Calculated properties

1. AlF₃ adsorbed on NiAl(110) exposing both Al and Ni atoms: RPBE//rev-vdW-DF2 (remark: the same calculation in rev-vdW-DF2 missed its lab check on binding energies) G_ads (harmonic), 10 Pa, 200 °C 0.06 eV, G_ads (harmonic), 10 Pa, 300 °C 0.32 eV, G_ads (harmonic), 10 Pa, 400 °C 0.57 eV